Calculations on an O atom (bonded to 2 In and 2 Zn at 1.90 to 2.38 Å) in InGaZnO4 (amorphous, quench rate = 270 K/ps) (pristine structure from quench run 1) with LAK on r²SCAN geometries (remark: such values missed their lab check; a learned potential made the glass) yield a ¹⁷O quadrupole coupling C_Q (eQV_zz/h) of 3.06 MHz.